| Formula | Space group | Theory | Result |
|---|---|---|---|
| Al4Se3SH4 | P1, no. 1 | rVV10 | shear modulus (Hill average) 11.41 GPa; Young's modulus (Hill average) 28.11 GPa; Poisson's ratio (Hill average) 0.232 |
| Sc8In2AlGa | Imm2, no. 44 | PET-MAD-S 1.6 (machine-learned potential) | shear modulus (Hill average) 39.80 GPa; Young's modulus (Hill average) 99.69 GPa; highest zone-centre vibration of the computed cell 278.5 cm⁻¹; energy of mixing from Sc4InAl and Sc4InGa in the P-6m2 structure -1.808 meV/atom; Poisson's ratio (Hill average) 0.252; longitudinal speed of sound in a polycrystal 5.276 km/s |
| BaSnWO6 | P312, no. 149 | DFT (PBEsol) | shear modulus (Hill average) 34.79 GPa; Young's modulus (Hill average) 92.13 GPa; elastic constant C11 193.2 GPa; elastic constant C12 105.2 GPa; elastic constant C13 48.90 GPa |
| Sr3HfTi2Pt6 | Cmmm | PET-OMat-S (machine-learned potential) | shear modulus (Hill average) 32.62 GPa; Young's modulus (Hill average) 87.30 GPa; highest zone-centre vibration of the computed cell 234.5 cm⁻¹; energy of mixing from SrHfPt2 and SrTiPt2 in the P4/mmm structure 5.011 meV/atom; Poisson's ratio (Hill average) 0.338; longitudinal speed of sound in a polycrystal 3.424 km/s |
| SiTeS4 | P2/m, no. 10 | PET-MAD-S 1.6+D3(BJ) (machine-learned potential) | shear modulus (Hill average) 22.52 GPa; Young's modulus (Hill average) 55.92 GPa; Poisson's ratio (Hill average) 0.241 |
| MgGa2Se2STe | P1 | PET-OMat-S (machine-learned potential) | shear modulus (Hill average) 17.85 GPa; Young's modulus (Hill average) 44.94 GPa; highest zone-centre vibration of the computed cell 314.4 cm⁻¹; energy of mixing from MgGa2Se3Te and MgGa2S3Te in the P1 structure 2.730 meV/atom; Poisson's ratio (Hill average) 0.259; longitudinal speed of sound in a polycrystal 3.621 km/s |
| KRb2TlCl6 | R-3, no. 148 | SG4 | shear modulus (Hill average) 4.58 GPa; Young's modulus (Hill average) 12.32 GPa; Poisson's ratio (Hill average) 0.344; longitudinal speed of sound in a polycrystal 2.482 km/s; transverse speed of sound in a polycrystal 1.210 km/s |
| ZnInAsS | R3m, no. 160 | DFT (PBEsol) | shear modulus (Hill average) 26.82 GPa; Young's modulus (Hill average) 70.18 GPa; elastic constant C11 100.7 GPa; elastic constant C12 42.24 GPa; elastic constant C13 37.25 GPa; elastic constant C33 115.5 GPa |
| Ga2Al3P2As3 | R3m | GFN1-xTB (tight binding) | shear modulus (Hill average) 32.55 GPa; Young's modulus (Hill average) 83.73 GPa; elastic constant C11 115.9 GPa; elastic constant C12 43.69 GPa; elastic constant C13 35.99 GPa; elastic constant C33 124.1 GPa |
| Ir2CuNi | I-4m2 | PET-OMat-S (machine-learned potential) | shear modulus (Hill average) 97.53 GPa; Young's modulus (Hill average) 257.8 GPa; elastic constant C11 314.0 GPa; elastic constant C12 198.4 GPa; elastic constant C13 196.3 GPa; elastic constant C33 363.2 GPa |
| MgAu2SiSe4 | Pmn21, no. 31 | PET-MAD-S 1.6 (machine-learned potential) | shear modulus (Hill average) 11.06 GPa; Young's modulus (Hill average) 28.42 GPa; Poisson's ratio (Hill average) 0.284; longitudinal speed of sound in a polycrystal 2.410 km/s; transverse speed of sound in a polycrystal 1.323 km/s; elastic Debye temperature 150.1 K |
| CsNaMg2As2 | P4mm | PET-OMat-S (machine-learned potential) | shear modulus (Hill average) 10.83 GPa; Young's modulus (Hill average) 27.46 GPa; elastic constant C11 57.20 GPa; elastic constant C12 3.54 GPa; elastic constant C13 9.49 GPa; elastic constant C33 26.29 GPa |
| AgYTe2 | R3m, no. 160 | PET-OMat-S (machine-learned potential) | shear modulus (Hill average) 4.31 GPa; Young's modulus (Hill average) 11.50 GPa; elastic constant C11 39.89 GPa; elastic constant C12 23.66 GPa; elastic constant C13 3.40 GPa; elastic constant C33 7.31 GPa |
| KRb3Li2Bi2 | Pm, no. 6 | DFT (PBEsol) | shear modulus (Hill average) 6.84 GPa; Young's modulus (Hill average) 17.47 GPa; highest zone-centre vibration of the computed cell 410.5 cm⁻¹; energy of mixing from Rb2LiBi and K2LiBi in the Cmcm structure 1.978 meV/atom; Poisson's ratio (Hill average) 0.276; longitudinal speed of sound in a polycrystal 2.396 km/s |
| Ba4SiGe | R-3m | PET-OMAD-S (machine-learned potential) | shear modulus (Hill average) 9.65 GPa; Young's modulus (Hill average) 24.26 GPa; elastic constant C11 29.55 GPa; elastic constant C12 8.38 GPa; elastic constant C13 13.01 GPa; elastic constant C33 22.27 GPa |
| TiCu2 | P6/mmm, no. 191 | SevenNet-l3i5 (machine-learned potential) | shear modulus (Hill average) 34.98 GPa; Young's modulus (Hill average) 96.66 GPa; elastic constant C11 213.7 GPa; elastic constant C12 135.1 GPa; elastic constant C13 91.65 GPa; elastic constant C33 178.0 GPa |